Calculated properties

crystal  space group  functional  result
yttrium nickel ruthenium silicide Y2Ni3RuSi4  P-4m2, tetragonal  r2SCAN  hyperbolic bandwidth 0.00 eV; average interband ε₂ between 800 and 2500 nm 35
indium telluride In3Te  P63/mmc, hexagonal  r2SCAN+rVV10  5s-projected electron count per In site in the occupied bands 1.5; occupied In 5s band center relative to the Fermi level -4.35 eV; 5p-projected electron count per In site in the occupied bands 1.5; 5s-projected electron count per Te site in the occupied bands 1.8; occupied Te 5s band center relative to the Fermi level -11.22 eV; 5p-projected electron count per Te site in the occupied bands 4.1